At the r2SCAN+U level, the (121) surface of PrCrO3 (space group Pnma) shows an adsorption energy of H on an anion of -0.34 eV.

At the r2SCAN level, NaNpO₄ (space group #12) shows a formation energy of -2.54 eV per atom.

According to r2SCAN+rVV10, an AgTiF₇(010) slab (space group #13) has a semilocal ionisation energy of 9.30 eV and a semilocal electron affinity of 8.14 eV.

At the r2SCAN+rVV10 level, NaBeAlTe₃ (space group #9) shows a formation energy of -0.64 eV per atom.

At the r2SCAN level, MnFe₃Pt₅ (space group #8) shows a volume of 14.4 Å³ per atom.

At the r2SCAN level, LiF (space group Fm-3m) shows a density of 2.71 g/cm³, an energy above competing phases of -764 meV/atom and a cohesive energy of 4.40 eV/atom. Experiment gives it a density of 2.639 g/cm³ (rock salt, X-ray) and a cohesive energy of 852 kJ/mol (atomization energy of the solid, per formula unit).

According to r2SCAN, a TbNi₂P(110) slab (space group #62) (spin-paired calculation) has a work function of 3.54 eV.

At the PBEsol level, Au₂Ti₇N₆ (space group #164) shows a density of 8.32 g/cm³, an energy above competing phases of 17 meV/atom and a states at Fermi level of 0.53 per eV per atom.

At the r2SCAN+rVV10 level, La₄Se (space group #129) shows a density of 5.82 g/cm³, an energy above competing phases of 77 meV/atom, a cohesive energy of 4.76 eV/atom and a states at Fermi level of 0.68 per eV per atom.

At the r2SCAN level, SrCuBeGaSe₄ (space group #144) shows a formation energy of -1.06 eV per atom.

At the r2SCAN+U+rVV10 level, Ag₃Co₃TiO₈ (space group #10) shows a net magnetic moment of 0.00 μB per atom.

At the r2SCAN level, Rb6PtTe2 (space group Immm) shows an electronic permittivity by r2SCAN of 3.56.

According to r2SCAN+rVV10, BaAu₂Sb₂ (space group #11) has an energy of the cheapest swap of two unlike atoms of 1.22 eV.

At the the study of a defect in HSE06 (with r2SCAN+rVV10's lattice and size correction) level, an O vacancy in ordered Cd₀.₂₅Zn₀.₇₅O (space group #31) shows a defect's donor level by HSE06, below the conduction-band bottom of 0.72 eV and a distance of the anion vacancy's deepest level from a band edge, by HSE06 of 0.72 eV.

At the r2SCAN level, CaSc2TeO7 (space group Cmcm) shows a volume of 12.0 Å³ per atom.

According to PET-OMAD, anharmonic (SCPH), static frequency at 300 K, on a structure that the potential relaxed and DFT didn't, TlGaSe₂ (space group #140) (temperature: 300) has a static frequency of the lowest optical mode at Γ at 300 K by SCPH in a learned potential of 21 cm⁻¹.